In2Hf2O7 [C2/m], on the lattice of Sc2Hf2O7 by hybrid DFT (HSE06) → ⟨d_NN⟩ 1.965 Å, mean distance between the indium site and the 6 closest atoms 2.184 Å
Pb4S2SeTe [No. 99], under uniaxial strain of +4.5% in the [100] direction, other dimensions fixed by hybrid DFT (HSE06) → ⟨d_NN⟩ 2.896 Å, smallest first-neighbour distance of sulfur 2.772 Å, longest S–neighbour distance in the first coordination sphere 3.178 Å